DFT results

## ordered VS1.5Se0.5, 2D slab, +1% in-plane biaxial strain
HSEsol results
net magnetic moment μ: 0.3 μB/atom

## CoFe (Imma), +1.6% biaxial strain in (001), no Poisson relaxation
DFT (PBEsol) results
net magnetic moment μ: 2.2 μB/atom
expt.: unstrained CoFe (CsCl type (B2), Pm-3m): saturation moment per atom 2.35 μB (atomically ordered)

## Fe2CoNiB2 (Pma2), +1.5% biaxial strain in (001), no Poisson relaxation
DFT (PBEsol) results
net magnetic moment μ: 0.8 μB/atom

## NaMnSiO4 (Pnma)
DFT (r2SCAN) results
net magnetic moment μ: 0.6 μB/atom

## KLiCrCl6 (F-43m)
DFT (PBEsol) results
net magnetic moment μ: 0.2 μB/atom

## MgCuO2 (Pmn21)
DFT (r2SCAN) results
net magnetic moment μ: 0.2 μB/atom

## Sc2FeNiO6 (P21/c)
PBE+U results
net magnetic moment μ: 0.0 μB/atom

## LiGdOS (P4/nmm), (001) biaxial strain, ε = -1%
DFT (PBE) results
net magnetic moment μ: 1.8 μB/atom